DFT results

r2SCAN meta-GGA run on WSnAg2O6 (space group R3) finished: computed E_gap = 1.50 eV
MACE-MPA-0 (machine-learned potential) run on Cd3Al2O6 (space group R3m) finished: C44 = 9.63 GPa, Poisson's ratio (Voigt–Reuss–Hill average) = 0.426